DFT results

crystal  case  functional  remark  thermochemical threshold energy at 0 K [eV]
gas-phase ion-pair formation e⁻ + CH2=CMeCOOMe → CH3C(CH2)CO⁺ + OCH3⁻ + e⁻  parent molecule: methyl methacrylate  B2GP-PLYP-D3(BJ)//ωB97X-D3(BJ)  not checked against measurements  9.28
gas-phase dissociative ionization e⁻ + GaMe2(CH2tBu) → GaMe(CH2tBu)⁺ + CH3 + 2 e⁻  -  ωB97M-V//ωB97X-D3(BJ)  not checked against measurements  8.81
the gas-phase dissociative electron attachment e⁻ + LaCl2(OiPr) → LaCl2 + OiPr⁻  -  ωB97M-V//ωB97X-D3(BJ)  not checked against measurements  3.39
gas-phase dissociative electron attachment e⁻ + InMe(hfac) → InMe + hfac⁻  hfac: hexafluoroacetylacetonato  B2GP-PLYP-D3(BJ)//ωB97X-D3(BJ)  not checked against measurements  -1.29
the gas-phase dissociative ionization e⁻ + AlH2(NiPr2) → AlH2⁺ + NiPr2 + 2 e⁻  -  PBE0-D3(BJ)//ωB97X-D3(BJ)  not checked against measurements  10.98
gas-phase dissociative ionization e⁻ + Ir(EtCp)(cod) → Ir(cod)⁺ + EtCp + 2 e⁻  cod: 1,5-cyclooctadiene  PBE0-D3(BJ)//ωB97X-D3(BJ)  not checked against measurements  10.76
reaction IrH(CO)4(g) + e⁻ → IrH(CO)3⁻(g) + CO⁺(g) + e⁻  -  PBE0-D3(BJ)//ωB97X-D3(BJ)  not checked against measurements  13.80
gas-phase dissociative electron attachment e⁻ + BMe2(OSiMe3) → BMe2⁻ + OSiMe3  -  r2SCAN-D4//ωB97X-D3(BJ)  not checked against measurements  6.22
SiH3⁻ formation by electron attachment to gas-phase SiH3Cl with loss of a neutral chlorine atom  -  PBE0-D3(BJ)//ωB97X-D3(BJ)  not checked against measurements  3.23
electron-impact fragmentation of BHFCl gas into the cation BHF⁺ and the atomic anion Cl⁻  -  B2GP-PLYP-D3(BJ)//ωB97X-D3(BJ)  not checked against measurements  9.65
the gas-phase dissociative ionization e⁻ + B(OEt)2 → B(OEt)⁺ + OEt + 2 e⁻  -  B2GP-PLYP-D3(BJ)//ωB97X-D3(BJ)  not checked against measurements; a structure keeps a stray imaginary mode  12.25
gas-phase dissociative ionization e⁻ + ZnMe(OSiMe3) → Zn(OSiMe3)⁺ (rearranged) + CH3 + 2 e⁻  -  r2SCAN-D4//ωB97X-D3(BJ)  not checked against measurements  9.20
Pt(CO)2 + Cl⁻ channel of DEA to gaseous PtCl(CO)2  -  r2SCAN-D4//ωB97X-D3(BJ)  not checked against measurements  -1.26
MoO2I⁻ formation by electron attachment to gas-phase MoO2I2 with loss of a neutral iodine atom  -  r2SCAN-D4//ωB97X-D3(BJ)  not checked against measurements  0.51
gas-phase dissociative ionization e⁻ + Zr(OiPr)4 → Zr(OiPr)3 + OiPr⁺ (rearranged) + 2 e⁻  -  ωB97M-V//ωB97X-D3(BJ)  not checked against measurements  10.51
MoO(NH2)⁻ formation by electron attachment to gas-phase MoO2(NH2) with loss of a neutral oxygen atom  -  PBE0-D3(BJ)//ωB97X-D3(BJ)  not checked against measurements  5.67